DFT results

clean p(2×2)-reconstructed Ge(100) surface with asymmetric dimers compared with amorphous SiO<sub>2</sub> bearing 4.1 OH groups per nm², initial uptake of methylsilane with no inhibitor, precursor at 10 Pa; transition-state theory on HSE06-D3(BJ)//r2SCAN+rVV10 (no better than guessing on published processes) (remark: r2SCAN+rVV10 missed its lab check on sticking probabilities; first steps on ideal surfaces, not a film's selectivity; one patch of a glass that a learned potential made; the limits are for a further step that takes 1 s or no time; the slab has a lower form; this approach missed its lab check on selectivity); lower limit of log10 of the uptake rate on bare Ge over that on SiO2 (500 °C): 5.4; lower limit of log10 of the uptake rate on bare Ge over that on SiO2 (600 °C): 3.5; upper limit of log10 of the uptake rate on bare Ge over that on SiO2 (500 °C): 6.7; upper limit of log10 of the uptake rate on bare Ge over that on SiO2 (600 °C): 6.0